Relaxed structures from a DFT study of the reaction H2S → SH* + H* (dissociative adsorption) on bare rutile TiO2(110)

They can include metastable forms and reference structures, such as a clean host or a free molecule. Learned potentials proposed many of the starting structures, and made any amorphous part.

A slab (H14O78STi36), relaxed in r2SCAN+rVV10 with the first 54 atoms held:
129
Lattice="10.9719 0 0 3.3121 10.4601 0 0 0 25" pbc="T T F"
H 0.693 0.504 6
H 3.074 2.247 6
H 5.455 3.991 6
H 7.835 5.734 6
H 10.216 7.477 6
H 12.597 9.221 6
H 6.201 1.511 6.433
O 2.484 1.582 6.391
O 4.865 3.325 6.391
H 8.581 3.255 6.433
H 10.962 4.998 6.433
O 7.245 5.068 6.391
H 2.371 6.741 6.433
O 9.626 6.812 6.391
H 4.751 8.485 6.433
O 12.007 8.555 6.391
H 7.132 10.228 6.433
O 3.415 10.299 6.391
O 6.676 0.872 7.001
O 9.057 2.615 7.001
O 11.438 4.358 7.001
O 2.846 6.102 7.001
O 5.227 7.845 7.001
O 7.608 9.588 7.001
Ti 0 0 8.27
Ti 5.486 0 8.27
O 9.032 0.152 8.27
O 4.321 1.591 8.27
Ti 2.381 1.743 8.27
Ti 7.867 1.743 8.27
O 11.413 1.895 8.27
O 6.701 3.335 8.27
Ti 4.761 3.487 8.27
Ti 10.247 3.487 8.27
O 2.821 3.639 8.27
O 9.082 5.078 8.27
Ti 1.656 5.23 8.27
Ti 7.142 5.23 8.27
O 5.202 5.382 8.27
O 11.463 6.821 8.27
Ti 4.037 6.973 8.27
Ti 9.523 6.973 8.27
O 7.583 7.125 8.27
O 2.871 8.565 8.27
Ti 6.417 8.717 8.27
Ti 11.903 8.717 8.27
O 9.963 8.869 8.27
O 5.252 10.308 8.27
O 6.676 0.872 9.538
O 9.057 2.615 9.538
O 11.438 4.358 9.538
O 2.846 6.102 9.538
O 5.227 7.845 9.538
O 7.608 9.588 9.538
O 2.399 1.731 10.302
O 4.791 3.483 10.308
O 7.161 5.219 10.314
O 9.533 6.955 10.307
O 11.926 8.707 10.302
O 3.332 10.449 10.308
Ti 3.621 2.586 11.446
Ti 10.742 7.801 11.444
O 8.642 0.692 11.549
Ti 1.233 0.836 11.468
O 11.025 2.437 11.549
O 2.434 4.181 11.548
Ti 6.008 4.335 11.502
Ti 8.354 6.052 11.499
O 9.574 9.411 11.548
Ti 13.13 9.552 11.467
O 4.74 1.03 11.558
O 7.121 2.772 11.568
O 9.503 4.515 11.569
O 4.81 5.926 11.562
O 11.88 6.259 11.556
O 7.192 7.67 11.559
O 3.289 8.005 11.561
O 5.671 9.749 11.561
Ti 6.708 0.84 11.681
Ti 9.089 2.583 11.683
Ti 11.471 4.325 11.679
Ti 2.875 6.072 11.683
Ti 5.257 7.815 11.686
Ti 7.641 9.557 11.683
O 2.396 1.737 12.842
O 4.768 3.469 12.834
O 9.546 6.977 12.832
O 11.917 8.71 12.842
O 3.326 10.455 12.846
O 7.158 5.223 12.865
O 6.698 0.85 13.53
O 9.084 2.585 13.528
O 11.466 4.336 13.527
O 2.853 6.091 13.529
O 5.24 7.844 13.53
O 7.627 9.579 13.531
Ti 2.399 1.733 14.633
Ti 4.776 3.471 14.624
Ti 9.55 6.96 14.62
Ti 11.919 8.708 14.632
Ti 3.325 10.454 14.64
Ti 7.148 5.24 14.736
O 6.672 3.347 14.937
O 9.094 5.114 14.913
O 5.22 5.326 14.909
O 7.646 7.093 14.942
O 9.081 0.104 14.974
O 4.303 1.613 14.957
Ti 7.88 1.73 15.002
O 11.457 1.844 14.972
Ti 10.273 3.478 14.996
O 2.862 3.582 14.968
Ti 1.679 5.217 15.012
O 11.457 6.854 14.958
Ti 4.048 6.969 15.008
O 2.862 8.597 14.966
Ti 6.43 8.717 15.009
O 10.017 8.821 14.967
O 5.237 10.336 14.97
Ti 8.816 10.446 15.013
O 6.692 0.869 16.077
O 9.053 2.639 16.079
O 11.443 4.356 16.076
O 2.868 6.089 16.077
O 5.265 7.806 16.077
O 7.627 9.572 16.081
H 8.118 4.146 17.413
S 7.102 5.039 17.443
H 7.888 6.065 17.813

A slab (H14O78STi36), relaxed in r2SCAN+rVV10 with the first 54 atoms held:
129
Lattice="10.9719 0 0 3.3121 10.4601 0 0 0 25" pbc="T T F"
H 0.693 0.504 6
H 3.074 2.247 6
H 5.455 3.991 6
H 7.835 5.734 6
H 10.216 7.477 6
H 12.597 9.221 6
H 6.201 1.511 6.433
O 2.484 1.582 6.391
O 4.865 3.325 6.391
H 8.581 3.255 6.433
H 10.962 4.998 6.433
O 7.245 5.068 6.391
H 2.371 6.741 6.433
O 9.626 6.812 6.391
H 4.751 8.485 6.433
O 12.007 8.555 6.391
H 7.132 10.228 6.433
O 3.415 10.299 6.391
O 6.676 0.872 7.001
O 9.057 2.615 7.001
O 11.438 4.358 7.001
O 2.846 6.102 7.001
O 5.227 7.845 7.001
O 7.608 9.588 7.001
Ti 0 0 8.27
Ti 5.486 0 8.27
O 9.032 0.152 8.27
O 4.321 1.591 8.27
Ti 2.381 1.743 8.27
Ti 7.867 1.743 8.27
O 11.413 1.895 8.27
O 6.701 3.335 8.27
Ti 4.761 3.487 8.27
Ti 10.247 3.487 8.27
O 2.821 3.639 8.27
O 9.082 5.078 8.27
Ti 1.656 5.23 8.27
Ti 7.142 5.23 8.27
O 5.202 5.382 8.27
O 11.463 6.821 8.27
Ti 4.037 6.973 8.27
Ti 9.523 6.973 8.27
O 7.583 7.125 8.27
O 2.871 8.565 8.27
Ti 6.417 8.717 8.27
Ti 11.903 8.717 8.27
O 9.963 8.869 8.27
O 5.252 10.308 8.27
O 6.676 0.872 9.538
O 9.057 2.615 9.538
O 11.438 4.358 9.538
O 2.846 6.102 9.538
O 5.227 7.845 9.538
O 7.608 9.588 9.538
O 2.4 1.729 10.302
O 4.793 3.481 10.307
O 7.162 5.217 10.314
O 9.534 6.953 10.307
O 11.927 8.706 10.302
O 3.333 10.447 10.307
Ti 3.622 2.587 11.445
Ti 10.742 7.8 11.443
O 8.644 0.69 11.547
Ti 1.233 0.837 11.468
O 11.026 2.435 11.547
O 2.435 4.18 11.546
Ti 6.007 4.337 11.503
Ti 8.352 6.053 11.5
O 9.575 9.41 11.546
Ti 13.129 9.554 11.467
O 4.741 1.029 11.559
O 7.122 2.77 11.569
O 9.504 4.514 11.569
O 4.812 5.925 11.56
O 11.881 6.258 11.558
O 7.193 7.668 11.557
O 3.29 8.003 11.562
O 5.672 9.748 11.562
Ti 6.707 0.84 11.679
Ti 9.088 2.584 11.682
Ti 11.471 4.324 11.677
Ti 2.876 6.071 11.683
Ti 5.256 7.816 11.685
Ti 7.641 9.556 11.683
O 2.395 1.737 12.842
O 4.767 3.47 12.834
O 9.545 6.978 12.832
O 11.917 8.71 12.841
O 3.327 10.454 12.846
O 7.159 5.222 12.866
O 6.701 0.846 13.529
O 9.086 2.582 13.526
O 11.468 4.332 13.526
O 2.855 6.088 13.529
O 5.241 7.841 13.53
O 7.629 9.575 13.531
Ti 2.4 1.733 14.633
Ti 4.777 3.471 14.624
Ti 9.549 6.96 14.62
Ti 11.92 8.706 14.632
Ti 3.33 10.449 14.639
Ti 7.153 5.232 14.739
O 6.674 3.342 14.93
O 9.098 5.112 14.908
O 5.224 5.324 14.916
O 7.647 7.089 14.947
O 9.083 0.103 14.974
O 4.304 1.612 14.955
Ti 7.884 1.724 14.999
O 11.458 1.84 14.973
Ti 10.277 3.475 14.994
O 2.864 3.581 14.969
Ti 1.679 5.218 15.011
O 11.458 6.852 14.956
Ti 4.051 6.966 15.008
O 2.863 8.595 14.964
Ti 6.433 8.713 15.009
O 10.018 8.82 14.969
O 5.239 10.334 14.967
Ti 8.817 10.445 15.012
O 6.694 0.868 16.076
O 9.052 2.639 16.078
O 11.444 4.353 16.074
O 2.867 6.088 16.077
O 5.263 7.809 16.076
O 7.628 9.573 16.08
H 8.108 4.056 17.368
S 7.137 4.997 17.446
H 7.985 5.971 17.818

A slab (H14O78STi36), relaxed in r2SCAN+rVV10 with the first 54 atoms held:
129
Lattice="10.9719 0 0 3.3121 10.4601 0 0 0 25" pbc="T T F"
H 0.693 0.504 6
H 3.074 2.247 6
H 5.455 3.991 6
H 7.835 5.734 6
H 10.216 7.477 6
H 12.597 9.221 6
H 6.201 1.511 6.433
O 2.484 1.582 6.391
O 4.865 3.325 6.391
H 8.581 3.255 6.433
H 10.962 4.998 6.433
O 7.245 5.068 6.391
H 2.371 6.741 6.433
O 9.626 6.812 6.391
H 4.751 8.485 6.433
O 12.007 8.555 6.391
H 7.132 10.228 6.433
O 3.415 10.298 6.391
O 6.676 0.872 7.001
O 9.057 2.615 7.001
O 11.438 4.358 7.001
O 2.846 6.102 7.001
O 5.227 7.845 7.001
O 7.608 9.588 7.001
Ti 0 0 8.27
Ti 5.486 0 8.27
O 9.032 0.152 8.27
O 4.321 1.591 8.27
Ti 2.381 1.743 8.27
Ti 7.867 1.743 8.27
O 11.413 1.895 8.27
O 6.701 3.335 8.27
Ti 4.761 3.487 8.27
Ti 10.247 3.487 8.27
O 2.822 3.639 8.27
O 9.082 5.078 8.27
Ti 1.656 5.23 8.27
Ti 7.142 5.23 8.27
O 5.202 5.382 8.27
O 11.463 6.821 8.27
Ti 4.037 6.973 8.27
Ti 9.523 6.973 8.27
O 7.583 7.125 8.27
O 2.871 8.565 8.27
Ti 6.417 8.717 8.27
Ti 11.903 8.717 8.27
O 9.964 8.869 8.27
O 5.252 10.308 8.27
O 6.676 0.872 9.538
O 9.057 2.615 9.538
O 11.438 4.358 9.538
O 2.846 6.102 9.538
O 5.227 7.845 9.538
O 7.608 9.588 9.538
O 2.398 1.731 10.302
O 4.791 3.484 10.307
O 7.162 5.22 10.315
O 9.532 6.955 10.308
O 11.925 8.707 10.303
O 3.332 10.449 10.309
Ti 3.615 2.594 11.444
Ti 10.734 7.81 11.446
O 8.643 0.693 11.548
Ti 1.221 0.85 11.467
O 11.025 2.437 11.548
O 2.431 4.182 11.547
Ti 6.002 4.347 11.5
Ti 8.345 6.065 11.502
O 9.572 9.41 11.547
Ti 13.122 9.56 11.468
O 4.74 1.032 11.558
O 7.12 2.772 11.57
O 9.501 4.515 11.569
O 4.811 5.927 11.558
O 11.882 6.26 11.56
O 7.192 7.671 11.561
O 3.287 8.004 11.562
O 5.67 9.75 11.562
Ti 6.706 0.843 11.678
Ti 9.08 2.597 11.682
Ti 11.467 4.333 11.681
Ti 2.871 6.078 11.682
Ti 5.251 7.823 11.686
Ti 7.63 9.568 11.683
O 2.394 1.74 12.842
O 4.762 3.477 12.833
O 9.549 6.973 12.835
O 11.916 8.713 12.842
O 3.325 10.455 12.847
O 7.156 5.224 12.866
O 6.7 0.845 13.527
O 9.088 2.588 13.527
O 11.462 4.337 13.529
O 2.86 6.087 13.532
O 5.235 7.841 13.53
O 7.626 9.586 13.53
Ti 2.395 1.737 14.633
Ti 4.779 3.465 14.621
Ti 9.546 6.962 14.625
Ti 11.918 8.707 14.634
Ti 3.326 10.454 14.64
Ti 7.143 5.237 14.738
O 6.674 3.342 14.91
O 9.093 5.118 14.932
O 5.227 5.321 14.946
O 7.642 7.099 14.914
O 9.08 0.104 14.973
O 4.303 1.616 14.957
Ti 7.879 1.726 14.995
O 11.454 1.843 14.974
Ti 10.27 3.478 15.001
O 2.862 3.582 14.97
Ti 1.678 5.218 15.014
O 11.459 6.855 14.956
Ti 4.045 6.971 15.009
O 2.861 8.597 14.969
Ti 6.43 8.715 15.008
O 10.016 8.822 14.969
O 5.236 10.337 14.966
Ti 8.815 10.444 15.012
O 6.689 0.875 16.075
O 9.045 2.638 16.079
O 11.446 4.351 16.076
O 2.867 6.088 16.081
O 5.262 7.81 16.076
O 7.625 9.575 16.078
H 7.944 3.961 17.379
S 7.373 5.187 17.445
H 6.173 4.713 17.821

A slab (H14O78STi36), relaxed in r2SCAN+rVV10 with the first 54 atoms held:
129
Lattice="10.9719 0 0 3.3121 10.4601 0 0 0 25" pbc="T T F"
H 0.693 0.504 6
H 3.074 2.247 6
H 5.455 3.991 6
H 7.835 5.734 6
H 10.216 7.477 6
H 12.597 9.221 6
H 6.201 1.511 6.433
O 2.484 1.582 6.391
O 4.865 3.325 6.391
H 8.581 3.255 6.433
H 10.962 4.998 6.433
O 7.245 5.068 6.391
H 2.371 6.741 6.433
O 9.626 6.812 6.391
H 4.751 8.485 6.433
O 12.007 8.555 6.391
H 7.132 10.228 6.433
O 3.415 10.298 6.391
O 6.676 0.872 7.001
O 9.057 2.615 7.001
O 11.438 4.358 7.001
O 2.846 6.102 7.001
O 5.227 7.845 7.001
O 7.608 9.588 7.001
Ti 0 0 8.27
Ti 5.486 0 8.27
O 9.032 0.152 8.27
O 4.321 1.591 8.27
Ti 2.381 1.743 8.27
Ti 7.867 1.743 8.27
O 11.413 1.895 8.27
O 6.701 3.335 8.27
Ti 4.761 3.487 8.27
Ti 10.247 3.487 8.27
O 2.822 3.639 8.27
O 9.082 5.078 8.27
Ti 1.656 5.23 8.27
Ti 7.142 5.23 8.27
O 5.202 5.382 8.27
O 11.463 6.821 8.27
Ti 4.037 6.973 8.27
Ti 9.523 6.973 8.27
O 7.583 7.125 8.27
O 2.871 8.565 8.27
Ti 6.417 8.717 8.27
Ti 11.903 8.717 8.27
O 9.964 8.869 8.27
O 5.252 10.308 8.27
O 6.676 0.872 9.538
O 9.057 2.615 9.538
O 11.438 4.358 9.538
O 2.846 6.102 9.538
O 5.227 7.845 9.538
O 7.608 9.588 9.538
O 2.403 1.729 10.295
O 4.796 3.486 10.3
O 7.16 5.22 10.314
O 9.528 6.953 10.3
O 11.925 8.704 10.296
O 3.335 10.445 10.306
Ti 3.622 2.637 11.416
Ti 10.695 7.813 11.416
O 8.639 0.688 11.534
Ti 1.223 0.863 11.466
O 11.03 2.438 11.533
O 2.431 4.185 11.536
O 9.573 9.418 11.538
Ti 13.105 9.573 11.466
Ti 6.682 0.873 11.611
O 4.748 1.028 11.555
O 7.123 2.758 11.564
Ti 11.455 4.35 11.61
Ti 6.026 4.393 11.569
O 9.516 4.511 11.567
O 4.8 5.932 11.564
Ti 8.299 6.042 11.565
O 11.877 6.252 11.552
O 7.189 7.682 11.559
O 3.289 8.003 11.562
O 5.674 9.749 11.563
Ti 9.081 2.591 11.69
Ti 2.861 6.097 11.675
Ti 5.246 7.835 11.678
Ti 7.629 9.571 11.676
O 2.396 1.736 12.837
O 4.761 3.467 12.83
O 7.161 5.221 12.846
O 9.543 6.992 12.829
O 11.917 8.711 12.837
O 3.323 10.458 12.842
O 6.708 0.857 13.523
O 9.097 2.565 13.521
O 11.469 4.324 13.515
O 2.84 6.092 13.532
O 5.241 7.849 13.534
O 7.634 9.579 13.539
Ti 0.008 0 14.635
Ti 2.409 1.728 14.622
Ti 4.775 3.49 14.619
Ti 9.539 6.957 14.616
Ti 11.917 8.7 14.622
O 4.302 1.609 14.946
Ti 7.799 1.657 14.902
O 6.673 3.326 14.923
Ti 10.361 3.531 14.89
O 9.122 5.103 14.868
O 5.212 5.325 14.894
O 11.457 6.853 14.949
O 9.074 0.118 14.963
O 11.447 1.85 14.96
O 2.862 3.586 14.96
Ti 1.711 5.243 15.002
Ti 7.166 5.212 15.044
Ti 4.062 6.973 14.999
O 7.652 7.086 14.979
O 2.858 8.602 14.96
Ti 6.418 8.704 15.006
O 10.013 8.824 14.961
O 5.233 10.337 14.964
Ti 8.779 10.419 15.006
O 11.442 4.355 16.049
O 6.691 0.867 16.056
O 9.052 2.645 16.112
O 2.872 6.097 16.079
O 5.251 7.82 16.076
O 7.614 9.573 16.087
H 8.647 3.228 16.788
S 7.185 4.941 17.393
H 7.875 6.054 17.696
